Computed values

We ran LAK on r2SCAN geometries on an O atom (bonded to 1 In, 1 Ga and 1 Zn; 4.00 Å from the defect) at interstitial H (charge -1; as a hydroxyl; nearest metals Ga at 2.4 Å, Zn at 2.6 Å, In at 2.8 Å, Ga at 3.1 Å and Zn at 3.3 Å) in amorphous InGaZnO4 (remark: such values missed their lab check; a learned potential made the glass; metals trap two of the electrons, and in HSE06 such forms are almost never as stable as charge +1; includes a lasting rearrangement of the glass) and found that its NQCC C_Q for ¹⁷O is 4.22 MHz. We ran DFT (r2SCAN) on a single H trapped at an O vacancy in amorphous Ga–Zn–O with an Ga:Zn cation ratio of 1:5 (charge state 0, H bonded to two Zn atoms (1.63 and 1.71 Å), closest O 2.49 Å away from H) (remark: a learned potential made the glass) and found that its net Bader charge of H is -0.45 e. When the reaction Ru(tmm)(CO)3 → Ru(tmm)(CO)2* + CO (Ru(tmm)(CO)3 = tricarbonyl(trimethylenemethane)ruthenium) at a full inhibitor layer of acetylacetone (enol) (bound by Hacac + OH* → C5H7O2* + H2O; 3.0 per nm²) on hydroxylated m-ZrO2(-111) with 4.5 bridging OH/nm² (supercell area of 1.33 nm²) is calculated with rev-vdW-DF2//r2SCAN+rVV10 (remark: not checked against measurements; from a constrained structure, not a true saddle), the ETS − E(separated reactants) is 3.72 eV, the transition-state energy relative to the adsorbed state is 4.14 eV and the change in transition-state energy on inhibition, inhibited minus uninhibited, most favourable site on each surface is 2.79 eV. When the removal of one surface atom as SiF2(g) on Si(100)-(2×1):Cl (one Cl on each dimer atom) with 5.1 Cl per nm² replaced by F (cell area 1.18 nm²) is calculated with rev-vdW-DF2//r2SCAN+rVV10 (remark: not checked against measurements; an upper bound), the lowest-energy removal cost among the sites examined, any ligands taken off the surface is 4.16 eV. We ran ωB97M-V//ωB97X-D3(BJ) on the gas-phase ion-pair formation e⁻ + MoOCl(OiPr) → MoOCl⁻ + OiPr⁺ (rearranged) + e⁻ (remark: not checked against measurements; a ground state's spin is unsure) and found that its reaction threshold energy from thermochemistry at 0 K is 8.22 eV. When an O atom (bonded to 2 In and 2 Zn; 3.24 Å from the defect) at interstitial H (charge +1; as a hydroxyl; nearest metals Zn at 2.4 Å, Ga at 2.5 Å, Zn at 2.7 Å, Zn at 2.7 Å and Zn at 2.7 Å) in amorphous indium gallium zinc oxide with an atomic ratio of In:Ga:Zn = 1:1:4 is calculated with DFT (r2SCAN) (remark: not checked against measurements; a learned potential made the glass; includes a lasting rearrangement of the glass; without the cell's charged background, about 0.2 eV higher per unit of positive charge; with the core hole its sign may differ), the O 1s binding energy shift without final-state effects, relative to the O average in the defect-free film is -0.02 eV and the initial-state O 1s core-level binding energy shift relative to the same atom in the defect-free structure is 0.01 eV. We ran PBEsol on rescaled r2SCAN geometries on a free-standing 0.86 nm diameter [110] nanowire of NiAl (Pm-3m, No. 221) (Al10Ni10 per period, 20 atoms in total) (remark: not checked against measurements) and found that its energy per atom relative to the bulk crystal at 0 K is 0.817 eV atom⁻¹ and its (E − E_bulk)/A at 0 K (A the nominal surface area) is 2.40 J m-2. When monoclinic (P21/c) Hf0.25Zr0.75O2 with uncompensated vacancies on 3.12% of the O sites (stress-free, one quasi-random Zr24Hf8O62 cell) is calculated with DFT-LDA (remark: not checked against measurements), the energy referenced to the polar Pca21 structure is -33.4 meV per formula unit. When Zn/Zr co-substituted wurtzite AlN with cation-site fractions of 16.7% Zn and 16.7% Zr (zero stress, one Al32Zn8Zr8N48 special quasirandom structure (SQS)) is calculated with HSE06 on r2SCAN+rVV10 geometries (remark: this method missed its lab check), the calculated electronic band gap (counting any defect levels) is 3.0 eV. When a Zn atom (neighbours O at 2.02, 2.08, 2.19 and 2.40 Å; H at 1.58 Å; nearest metal Zn at 2.81 Å; 1.58 Å from the defect) at interstitial H (charge -1; as H on metal; nearest metals Zn at 1.6 Å, Ga at 2.2 Å, Zn at 2.7 Å, Ga at 2.9 Å and In at 3.0 Å) in amorphous In-Ga-Zn oxide (In:Ga:Zn = 1:3:2) is calculated with r2SCAN ΔSCF (remark: not checked against measurements; a learned potential made the glass; usually not the lowest form at this charge; without the cell's charged background, about 0.2 eV higher per unit of positive charge), the ΔEB(Zn 2p) with respect to the pristine-film Zn average is -0.26 eV. We ran DFT (PBEsol) on interstitial H in a stack of amorphous SiO2 between Ru(0001) electrodes with 1.1 more O per nm² (3.2 Å inside the electrode from interface 2, 10.5×10¹³ per cm²) (remark: one site in one model; not checked against measurements) and found that its E_f at the electrode's EF (H2 molecule reference) is 0.08 eV. When gaseous SiMe3(nPr) (name: trimethyl(propyl)silane) is calculated with r2SCAN-D4//ωB97X-D3(BJ) (remark: not checked against measurements), the IP_vert is 9.37 eV and the adiabatic ionisation potential (AIP) is 8.50 eV. When the etch step (*O)SiCl3 + HCl(g) + H2O(g) → *OH + H2O(g) + SiCl4(g) (HCl breaking the last Si-O back bond, with H2O as the proton's relay; once the site has reacted with 1 HCl) on OH-terminated α-quartz SiO2(0001) (geminal silanols, 9.7 OH/nm²) (in-plane cell area of 1.44 nm²) is calculated with transition-state theory on rev-vdW-DF2//r2SCAN+rVV10 (remark: r2SCAN+rVV10 missed its lab check on barriers; a lower adsorbed state, with the proton already passed, may exist), the base-10 logarithm of the first-order rate constant in s⁻¹ for reaction of the adsorbed reactant at 25 °C is -6.2, the base-10 logarithm of the first-order rate constant in s⁻¹ for reaction of the adsorbed reactant at 250 °C is 1.8 and the base-10 logarithm of the first-order rate constant in s⁻¹ for reaction of the adsorbed reactant at 600 °C is 6.1. We ran r2SCAN ΔSCF on HSE06 geometries on a Si atom (bonded to 1 O at 1.70 Å and 1 N at 1.71 Å with an angle of 104°; 0.0 Å from the defect's centre; 0.2 Å into the amorphous Si3N4 from the interface) at a Si dangling bond (backed by two N and one O) (charge -1; 0.2 Å into the amorphous Si3N4 from the interface) in a stack of SiO2 over Si3N4 (remark: atoms' shifts narrowly missed their lab check; one small model of the interface; the frozen core made Si's shifts 12% too large in test molecules) and found that its Si 2p core-level shift relative to the same atom in the defect-free structure is -1.54 eV. We ran one-shot HSE06 on r2SCAN+rVV10 orbitals and geometries on a free-standing (01-11) film of 4 cation layers cut from hexagonal (P-3m1) La2O3 (Miller indices referred to a 3.9 × 3.9 × 6.1 Å cell, clean surface) (remark: not checked against measurements; the k-mesh can miss a band edge) and found that its VBM depth below the mean vacuum level of the two faces is 5.76 eV, its electron affinity averaged over both surfaces is 1.03 eV and its calculated electronic band gap (counting any surface states) is 4.7 eV. We ran PBEsol ΔSCF on r2SCAN+rVV10 geometries on a surface Hf atom (bonded to 6 O, and to O of the adsorbate; 1.1 Å below the adsorbate-free surface's top heavy atom) beside the adsorbed product of the step MoO2Cl2 → MoO2Cl* + Cl* on bare, unpassivated (-111) surface of the monoclinic polymorph of HfO2 (0.76 nm⁻² coverage) (remark: its lab check passed, but had no case like this; its calibration, in a metal, may not carry over; the product may have lower forms; less sure for a transition metal in a compound) and found that its Hf 4f7/2 binding energy (referenced to the vacuum level of the adsorbate-free surface, calibrated to one measured line) is 21.13 eV. We ran rev-vdW-DF2//r2SCAN+rVV10 on the reaction MoCl5 → MoCl4* + Cl* at a full inhibitor layer of methanesulfonic acid (bound by MeSO3H + OH* → CH3SO3* + H2O; 3.6 per nm²), less one molecule per cell, on amorphous Al2O3 with 7.2 OH per nm² (1.11 nm² cell) (remark: not checked against measurements; one patch of a glass that a learned potential made; the slab has a lower form) and found that its final-state energy with products adsorbed, relative to reactants at infinite separation is -1.25 eV. We ran ωB97M(2)//PBE0-D3(BJ) on the gas-phase reaction ZnH(OSiMe3) → ZnH + OSiMe3 (remark: not checked against measurements) and found that its enthalpy of bond dissociation at 298 K is 458.1 kJ/mol. We ran DFT (r2SCAN) on an O atom (bonded to 1 In and 2 Ga; 3.89 Å from the defect) at an O vacancy (charge +2; the missing O was bonded to 2 Ga and 1 Zn; nearest metals Zn at 2.0 Å, Ga at 2.2 Å, Ga at 2.3 Å, Ga at 2.5 Å and Ga at 3.3 Å) in amorphous In-Ga-Zn oxide (In:Ga:Zn = 2:1:1) (remark: such values missed their lab check; a learned potential made the glass; the sign means little, as η is near 1) and found that its NQCC C_Q for ¹⁷O is 4.89 MHz and its EFG asymmetry parameter η is 0.92. When La3HfSb5 (P63/mcm) (r2SCAN structure) is calculated with r2SCAN + SOC (remark: without dispersion, so weakly bound layers or chains may lie too far apart), the ⟨vF⟩ is 7.04 ×10⁵ m/s. When the reaction CH3* + O* → CH2* + OH* on Mo(321) is calculated with optB88-vdW//rev-vdW-DF2 (remark: not checked against measurements), the surface reaction energy ΔE, each adsorbate in its own cell is 0.76 eV. We ran r2SCAN+rVV10 on the reaction MoOCl4 → MoOCl3* + Cl* at a full inhibitor layer of butylphosphonic acid (bound by BuPO3H2 → PC4H10O3* + ½ H2; 5.6 per nm²), less one molecule per cell, on bare TiN(100) slab (supercell area of 1.78 nm²) (remark: not checked against measurements; a product has no bond to the surface, and might desorb) and found that its final-state energy with products adsorbed, relative to reactants at infinite separation is -2.14 eV. When Rh3Te2 (Cmcm, No. 63) (r2SCAN-optimized geometry with lattice parameters a < c < b) is calculated with DFT (r2SCAN), the G/A (ballistic) across (111) is 0.568 ×10¹⁵ S/m². When monoclinic (P21/c) Hf0.5Zr0.5O2 with Y on 12.5% of the cation sites, Ge on 6.25% of the cation sites and compensating vacancies on 3.12% of the O sites (stress-free, one quasi-random Hf13Zr13Y4Ge2O62 cell) is calculated with r2SCAN+rVV10, the average Bader charge of Y is 2.25 e, the average Bader charge of Hf is 2.71 e, the average Bader charge of Zr is 2.68 e, the average Bader charge of Ge is 2.50 e and the average Bader charge of O is -1.35 e.